Calculated properties

When the Nb-H pair (Nb<sub>Hf</sub>–H<sub>i</sub>) in baddeleyite-type hafnium(IV) oxide (total spin moment of 0 μB in the +2 charge state and 1 μB in the +1 charge state, with a metastable structure in the +1 charge state) is calculated with hybrid DFT (HSE06) (remark: the pair isn't bound at some charges; the host also self-traps holes; such values missed their lab check), the emission FWHM at 0 K for hole capture in charge state +1 is 0.56 eV. We ran DFT (PBEsol) on the band of the symmetric Si-H stretch of SiH2 bonded to Cl and O (one mode per cell) at the reacting site after the step O-SiMe3* + SiH2Cl2 → O-SiH2Cl* + SiMe3Cl (earlier: SiMe3(NMe2) binds at O-H and loses NMe2 as HNMe2) on α-cristobalite SiO2(101) with 4.9 single silanols per nm² (1.6 nm² cell) (remark: not checked against measurements; the product may have lower forms; rough, from few k-points) and found that its in-plane IR intensity per cell (x + y) is 60 km/mol. We ran ωB97X-D3(BJ) on the gas-phase ligand exchange GeH4 + Al(CH3)2Cl → GeH3Cl + AlH(CH3)2 and found that its length of the reacting Ge–H bond in the first reactant is 1.53 Å, its first-reactant Mayer bond order for the Ge–H bond that undergoes reaction is 0.96, its q(Ge) (Hirshfeld, reactant 1) is 0.24 e, its reacting Al-Cl bond distance in reactant 2 is 2.11 Å, its Mayer bond order (MBO) of the reactive Al–Cl bond in the second reactant is 1.14 and its Hirshfeld charge on Al in the second reactant is 0.58 e. When initially bare α-Al2O3(1-102), after adsorbing 8.2 HBr per nm² (1.22 nm² cell) is calculated with r2SCAN+rVV10 (remark: a rebuilt layer, which a real surface needn't reach; from a provisional projection), the average ICOHP per intact O–Al backbond prior to modification, for raised surface O coordinated to 1 added H is -6.09 eV and the ICOHP on the modified surface averaged over the intact backbonds to Al neighbors of a raised surface O bearing 1 added H is -4.97 eV. When Ti substituting for Ni at the Σ9 (221)[1-10] symmetric tilt grain boundary in CsCl-type NiAl (1.35 solute atoms per nm²) is calculated with r2SCAN + Landauer transport (remark: this method missed its lab check on pure metals' clean boundaries; a lower structure may exist; may not be converged), the solute contribution to the specific grain boundary resistance is 0.020 fΩ m², the AR is 1.13 fΩ m², the mean reflection coefficient for electrons is 54.6 % and the Landauer conductance per unit area is 0.4820 ×10¹⁵ S/m². We ran G0W0@ωB97X-D3(BJ)//ωB97X-D3(BJ) on gaseous butyrolactone (name: γ-butyrolactone) and found that its ionization energy of occupied level 7, counted from the highest, degenerate levels grouped is 15.0 eV, its ionization energy of occupied level 8, counted from the highest, degenerate levels grouped is 15.5 eV, its ionization energy of occupied level 9, counted from the highest, degenerate levels grouped is 15.9 eV, its ionization energy of occupied level 10, counted from the highest, degenerate levels grouped is 17.3 eV, its ionization energy of occupied level 11, counted from the highest, degenerate levels grouped is 17.9 eV and its ionization energy of occupied level 12, counted from the highest, degenerate levels grouped is 19.0 eV. We ran r2SCAN+rVV10 on the band of the N-H stretch of weakly hydrogen-bonded NH bonded to two Si (2 modes per cell) at the reacting site before the step N-H* + B2H6 → N-B2H5* + H2 on β-Si<sub>3</sub>N<sub>4</sub>(0001) covered with NH<sub>2</sub> (6.0 nm⁻²) and NH (6.0 nm⁻²) (computational cell 1.5 nm² in area) (remark: such values missed their lab check in r2SCAN+rVV10) and found that its intensity-weighted centroid of the harmonic frequencies is 3394 cm-1 and its harmonic frequency with H replaced by D is 2479 cm-1. We ran r2SCAN on r2SCAN+rVV10 geometries on intact adsorbed BMe3 on bare Pnma-NiSi(010) (shortest cell edge along b) (0.89 nm⁻² coverage) (remark: the thin slab distorts; the surface is metastable, as it has a lower form) and found that its work function Φ of the adsorbate/substrate system is 4.16 eV. When the Al-N pair (Al<sub>Ga</sub>–N<sub>i</sub>) in wurtzite gallium mononitride (charge +3, C3v symmetry, local vibrational mode: the highest of 6, mainly a stretch of N-N) is calculated with DFT (r2SCAN), the isotopic shift in harmonic frequency on replacing the defect's ¹⁴N with ¹⁵N is -36.8 cm-1 and the ¹⁴N → ¹⁵N isotope shift of the harmonic frequency for an N atom 1.12 Å from the defect N atom is -34.9 cm-1. When interstitial H near the interface of HfSiO4 on Si(001) (4.1 Å into the amorphous HfSiO4 from interface 2, the lower (001) face of Si against HfSiO4, bonded to 1 O at charge +1, bonded to 1 Hf + 1 Si at charge -1) is calculated with HISS (remark: one site in one model; includes a wider rearrangement of the stack; the same calculation in HSE06 missed its lab check), the ε(+1/-1) − E<sub>VBM</sub>, Si is 1.40 eV. We ran hybrid DFT (HSE06) on the La-W pair (La<sub>Hf</sub>–W<sub>Hf</sub>) in HfZrO<sub>4</sub> (hafnium zirconate) in Pc (polar orthorhombic phase, Hf and Zr in alternate (001) planes, charge -1, spin 1, about C1 symmetry, nucleus: Hf with 7 O at 2.04 to 2.24 Å, 3.46 Å from the atom with the most spin) and found that its site spin magnetisation (Voronoi-cell integration) is 0.003 electrons and its integrated d spin density inside the atomic PAW sphere is 0.002 electrons. We ran rev-vdW-DF2 on zirconium incorporated substitutionally at one site in the highest atomic plane of the stepped ruthenium (10-15) surface (remark: this method missed its lab check on pure metals) and found that its ΔE<sub>sub</sub> (Zr from Zr(s), Ru to Ru(s)) is -1.93 eV and its solute segregation energy (zero at the corresponding site 3.9 Å deep, negative where this site is more stable) is -1.31 eV. We ran HSE06 on r2SCAN geometries on a Ga atom (bonded to 5 O; to 4 O without the defect; 3.17 Å from the defect) at an O vacancy (charge +2; the missing O was bonded to 2 Ga and 1 Zn; nearest metals Ga at 1.9 Å, Zn at 2.1 Å, Ga at 2.6 Å, Ga at 3.2 Å and Zn at 3.3 Å) in amorphous InGaZnO_x (In/Ga/Zn molar ratio 1/3/2) (remark: such values missed their lab check; a learned potential made the glass) and found that its ⁷¹Ga NMR quadrupolar coupling parameter C_Q is -29.0 MHz. When a free-standing (100) film of 6 cation layers cut from polar orthorhombic (Pca21) ZrO2 (polar axis c, with 1 NH3 taken up on each face per 26 Å² cell) is calculated with HSE06 on r2SCAN+rVV10 geometries (remark: not checked against measurements; the bare film is only metastable), the adsorption energy per NH<sub>3</sub> relative to the bare film (negative if favorable) is -0.899 eV. We ran transition-state theory on r2SCAN+rVV10 on the reaction Si-H* + InCl3 → Si-InCl2* + HCl (ligand exchange on a hydrogen-ended surface) on H-terminated Si(100)-(2×1) with one H per dimer atom (simulation box cross-sectional area: 1.18 nm2) (remark: not checked against measurements; a higher saddle may lie on the way; other bonds change too) and found that its common logarithm of the rate coefficient in s⁻¹ for reaction from the adsorbed state at T = 300 °C is 4.3 and its common logarithm of the rate coefficient in s⁻¹ for reaction from the adsorbed state at T = 400 °C is 5.6. When cleavage on the (110) plane of CeO<sub>2</sub> (ceric oxide) in Fm-3m (CaF2-type, interlayer spacing of 1.92 Å at the cleavage plane, mixed Ce–O termination on both faces) is calculated with DFT (r2SCAN), the broken-bond density is 38.2 per nm² and the longitudinal modulus along the plane normal is 288 GPa.